Computed values

At the rSCAN level, Kr (No. 225) (under an applied pressure of 4 GPa) shows a CBM effective mass of 0.38 m₀. Measurements on Kr (solid, Fm-3m) at ambient pressure find an electron mass of 0.5 m_e (from Wannier series of methyl iodide impurity, impurity absorption spectra).
According to rSCAN, GaIn$_4$N$_6$Sc (No. 25) has a CBM effective mass of 0.15 m₀.